First-principles data

Co occupying an interfacial Si site in the coherent C54 TiSi2(001)/O-terminated α-quartz SiO2(0001) heterostructure, substituting on the most open Si site, one solute atom per 0.59 nm², matched at 1:1 surface cells, rotated by 0.1°, SiO2 strained by -2.9% and -3.4%, with a the shortest axis and c the longest by r2SCAN (remark: not checked against measurements; an idealized interface, with no sites tried inside the SiO2) -> energy of the segregated solute minus that of the solute on a substitutional site in bulk TiSi2 -1.12 eV
Co substituting for Ti at the coincidence interface of C54 TiSi2(001) with Si-terminated 3C-SiC(111), substituting for Ti 1.6 Å from the interface plane, 1 solute per 0.59 nm², 3:7 surface-cell match, 10.7° rotation, SiC strained 1.6% and 1%, a < b < c setting by r2SCAN (remark: not checked against measurements; an idealized interface, with no sites tried inside the SiC) -> energy of the segregated solute minus that of the solute on a substitutional site in bulk TiSi2 -0.95 eV